Simulation summary

Formula	Symmetry	System	Theory	Remark	Result
Fe2Pt3	Fdd2, #43	-	DFT-r2SCAN	-	crystal density 16.00 g/cc; energy relative to competing phases 86 meV per atom; energy of cohesion 5.51 eV/atom; total density of states (TDOS) at E_F 0.65 per eV per atom
BiScSe2	R-3m, #166	-	r2SCAN+rVV10	-	degree of current spin polarization (negative when minority-spin dominated) 0.00 %; Fermi velocity (RMS average) 10.74 10⁵ m/s; lowest Drude plasma frequency in any crystal direction 0.72 eV; product of bulk resistivity and electron mean free path 31.6 10⁻¹⁶ Ω m²; ρ × λ (best axis) 21.3 10⁻¹⁶ Ω m²; product of bulk resistivity and mean free path along the least favourable axis 944.2 10⁻¹⁶ Ω m²
Y3Te2Se	P-3m1, #164	-	DFT-r2SCAN	-	net spin moment 0.0 Bohr magnetons per atom
Pt2IrTe4	R-3m	-	r2SCAN+rVV10	-	formation energy per atom -0.3 eV/atom
Y5Pt4AuSnSb4	I-4, #82	-	DFT-r2SCAN	-	crystal density 9.31 g/cc; energy of cohesion 5.28 eV/atom
HfAl4C4	P-3m1, #164	-	DFT-r2SCAN	-	bulk elastic modulus 188 GPa
Cs2PdP2	Cmcm	-	r2SCAN+rVV10	-	formation energy per atom -0.7 eV/atom
Li2InAlSi2	I-42d, #122	-	G0W0 with spin-orbit coupling	-	computed band-gap energy 0.7 eV
BaSbI	P21/m	-	r2SCAN+rVV10	-	rigidity modulus 19 GPa; E 47 GPa
TiGeO4	Cmmm, #65	-	DFT-r2SCAN	without LO-TO splitting	ω_max(Γ) 826 cm⁻¹
Ti4MoN4	I4/m, #87	-	DFT-r2SCAN	-	mean atomic volume 10 Å³ per atom
chalcopyrite zinc silicon nitride	-	temperature: 300	DFT-r2SCAN	-	c-axis κ_lat at 300 K from first-principles Boltzmann transport (r²SCAN) 57.77 W/m-K; r2SCAN gain in phonon thermal conductivity at 300 K with all elements monoisotopic 4.7 %
Zn2Ge5N8	Pmn2_1, #31	-	DFT-r2SCAN	-	formation energy per atom -0.2 eV/atom
CdSnIrO6	P312	-	DFT-HSE06	-	computed smallest valence-to-conduction band separation at the same k-point 1.69 eV
La4Sn3	I-43d	(321) surface	DFT-r2SCAN	-	E_surf 0.9 J/m2
actinium phosphide (AcP)	Fm-3m, #225	-	r2SCAN+rVV10	-	crystal density 6.88 g/cc; energy relative to competing phases -246 meV per atom; energy of cohesion 5.44 eV/atom
Cs4VSe4	I41/acd	-	DFT-r2SCAN	-	bulk elastic modulus 17 GPa
FeMoN2	P6_3/mmc, #194	-	DFT-r2SCAN	-	formation energy per atom -0.4 eV/atom
Ir2WO6	P-31m, #162	-	r2SCAN+U	-	formation energy per atom -1.3 eV/atom
Ba8Hf3Zr5O24	Pm-3m, #221	-	DFT-r2SCAN	-	crystal density 6.96 g/cc; energy relative to competing phases 0 meV per atom; energy of cohesion 6.91 eV/atom
Ca3As2O6	R-3	-	DFT-r2SCAN	-	crystal density 3.96 g/cc; energy relative to competing phases -13 meV per atom; energy of cohesion 5.10 eV/atom
SrHf(BO3)2	R-3, #148	-	a fit to the RPA's screening (on r2SCAN's bands)	-	inverse screening length 1.43 Å⁻¹
La2Nd2O5	C2/m	-	DFT-r2SCAN	-	absolute reflectance anisotropy between polarizations at 633 nm 17 points; mean imaginary relative permittivity ε″ due to interband transitions in the 800–2500 nm range 12.7; average 700–1350 nm optical absorption per particle volume for a small spherical nanoparticle in water 25.1 μm² per μm³; average 400–700 nm optical absorption per particle volume for a small spherical nanoparticle in water 17.9 μm² per μm³
Ti2CoCuSn2	P-4m2, #115	-	DFT-r2SCAN	-	mean atomic volume 17 Å³ per atom